Formula	Space group	System	experimental value	Functional	Remark	Result
LaRuSn	C2/m, No. 12	neutral Ru vacancy defect, 36-atom supercell	-	DFT (r2SCAN)	-	density of states within about 0.4 eV of the Fermi energy 0.476 states/eV per atom
Mg2Pd9In	P4/mmm	neutral In-on-Pd antisite (site 4 of 4), 24-atom cell, from the pure elements	-	DFT (r2SCAN)	-	formation energy E_f -0.98 eV
CaIr2Zr	P4/mmm, No. 123	(1 1 0) slab, 9.1 Å thick film	-	HSE03	-	computed electronic band gap 0.00 eV
ordered GeS0.5Te0.5	P21/m, No. 11	(1 0 0) slab, 11.5 Å thick film	-	DFT (PBEsol)	-	E_vac − E_VBM 4.37 eV
Al4N3P	P3m1, No. 156	-	-	PET-MAD-S 1.6 (machine-learned potential)	-	V/N 12.4 Å³/atom
gamma-GaSe	R3m, No. 160	Fe substituting for Se (site 2 of 2), 1 in every 14 substituted	-	r2SCAN+D3(BJ)	-	a 3.743 angstrom; c 23.17 angstrom; avg. dopant–NN distance (3 neighbors) 2.480 angstrom; relative change in volume per atom -4.515 %
GeInN2Ti4	P-6m2, No. 187	(11-20) slab, 7.6 Å thick film	-	DFT (PBEsol)	-	workfunction 3.57 eV
L12 Fe3Ga	Pm-3m, No. 221	Pt substituting for Fe, 16.7% Pt doping	-	DFT (r2SCAN)	-	density of states within about 0.4 eV of the Fermi energy 0.519 states/eV per atom; spin polarization near the Fermi level -44.75 %; M_tot per cell 12.81 μB; largest local magnetic moment (spin contribution) 2.771 μB
MoO12Y6	R-3, No. 148	La substituting for Y, 16.7% La doping	-	hybrid DFT (HSE06)	-	computed maximum bandgap in the neighbourhood of the Fermi energy 3.774 eV; computed electronic gap between occupied and empty levels 3.774 eV
Al5CoSc	P4/mmm, No. 123	Mn substituting for Co, 1 in every 4 substituted	-	DFT (PBEsol)	-	substitutional energy 1.18 eV
Rb3TaSe2Po2	Fmm2	-	-	DFT (r2SCAN)	-	formation energy -1.04 eV per atom
ordered Sn0.25Si0.25Ge0.5	Imm2, No. 44	-	-	SevenNet-0 (machine-learned potential)	-	formation energy 0.05 eV per atom
Ti5Ge	C2/m	Sc substituting for Ti (site 1 of 3), 1 in 30	-	hybrid DFT (HSE06)	-	density of states within about 0.4 eV of the Fermi energy 0.687 states/eV per atom
Al2BInN4	P-42m, No. 111	neutral Al vacancy defect, 64-atom supercell, referenced to the pure elements	-	hybrid DFT (HSE06)	doubtful: it includes the strain energy of another functional's geometry	formation energy E_f 7.58 eV
K4MgCdSn2	P-6m2	Sr substituting for K (next to 4 K, 3 Mg and 4 Sn), 1 in 16	-	DFT (PBEsol)	doubtful	substitutional energy -0.49 eV
Hf5Ru6Zr	Cmmm, No. 65	(0 1 0) slab, 20.5 Å thick film	-	DFT (r2SCAN)	-	γ_surf 2.52 J m-2
In5AlP2As4	P3m1	C substituting for P (next to 3 Al and 1 In), 1 in 8	-	PET-OMAD-S (machine-learned potential)	-	substitutional energy 3.19 eV
Al2NP	Pmc21, No. 26	(1 1 0) slab, 9.0 Å thick film	-	DFT (PBEsol)	-	E_vac − E_VBM 5.38 eV
PbSn3Te4	Cmmm, No. 65	-	-	PET-OMAD-S (machine-learned potential)	-	K0 45 GPa
GeMoO2	R-3m, No. 166	(11-20) slab, 8.4 Å thick film	-	PET-MAD-S 1.6 (machine-learned potential)	-	γ_surf 1.05 J m-2
Mo3Se6TaTe2	Cm, No. 8	-	-	HISS	-	density of states within about 0.4 eV of the Fermi energy 0.268 states/eV per atom
TaVSi2AsP	P4mm	-	-	hybrid DFT (HSE06)	-	density of states within about 0.4 eV of the Fermi energy 0.165 states/eV per atom; alloy formation enthalpy from the P4mm parent compounds TaVSi2As2 and TaVSi2P2 29.57 meV/atom
PbS6Ta3	P63/mcm, No. 193	Nb substituting for Ta (site 1 of 2), 1 in every 12 substituted	-	DFT (PBEsol)	-	density of states within about 0.4 eV of the Fermi energy 0.310 states/eV per atom
AlGaIn5P7	R3m, No. 160	-	-	PBEsol+D3(BJ)	-	computed maximum bandgap in the neighbourhood of the Fermi energy 0.569 eV; computed electronic gap between occupied and empty levels 0.569 eV
Co8W	I4/mmm, No. 139	-	-	DFT (r2SCAN)	-	density of states within about 0.4 eV of the Fermi energy 1.014 states/eV per atom; spin polarization near the Fermi level -38.73 %; largest local magnetic moment (spin contribution) 1.752 μB
Mg2HfZrN4	P2/m	Ga substituting for Mg (site 1 of 2), 1 in 8	-	DFT (PBEsol)	-	substitutional energy 2.47 eV
Cs2H2Pd	Pnnm, No. 58	Au substituting for Pd, 1 in every 6 substituted	-	SevenNet-0+D3(BJ) (machine-learned potential)	-	substitutional energy -0.05 eV
Cu6GaZn	P-6m2, No. 187	neutral interstitial H, 24-atom supercell, referenced to the pure elements	-	DFT (LDA)	doubtful: it includes the strain energy of another functional's geometry	formation energy E_f 0.44 eV
LaCoGe3	I4mm	-	band gap = 0 eV (a metal, no gap)	hybrid DFT (HSE06)	-	computed electronic band gap 0.00 eV
Al3RhRu2	P4/mmm, No. 123	-	-	r2SCAN+rVV10	-	density of states within about 0.4 eV of the Fermi energy 0.549 states/eV per atom
AlCuNb	I4mm, No. 107	(1 0 0) slab, 5.7 Å thick film	-	hybrid DFT (HSE06)	-	workfunction 3.76 eV
Bi3In3Zr10	P-62m, No. 189	neutral interstitial N, 32-atom supercell	-	r2SCAN+SOC	-	density of states within about 0.4 eV of the Fermi energy 0.635 states/eV per atom